Simulation summary

When MgSiO3 (#12) is calculated with PBEsol, the incompressibility is 133 GPa. Measurements on MgSiO3 (bridgmanite, Pnma) find a bulk modulus of 246.4 GPa (adiabatic).

We ran LDA on Ni16GaSi31 (#217) and found that its incompressibility is 166 GPa.

We ran r²SCAN on Rh2O3 (Ia-3) and found that its incompressibility is 234 GPa.

When MgV4O10 (#2) is calculated with r2SCAN+U, the incompressibility is 73 GPa.

We ran r²SCAN on Hf8O15F2 (#2) and found that its incompressibility is 166 GPa.

We ran r²SCAN on Ba2Sr4Al3Sb3O18 (#164) and found that its incompressibility is 173 GPa.

When Ba2In2O5 (#62) is calculated with r2SCAN+U, the incompressibility is 103 GPa.

We ran PBEsol on Ta3NbSi2 (#65) and found that its incompressibility is 222 GPa.

When La2NiBi (#62) is calculated with r2SCAN+rVV10, the incompressibility is 53 GPa.

We ran r²SCAN on Rb4Nb9O16 (#42) and found that its incompressibility is 124 GPa.

When TaW2Ir (#129) is calculated with r²SCAN, the incompressibility is 278 GPa.

When Mg3Pt3Au2B (#12) is calculated with r²SCAN, the incompressibility is 135 GPa.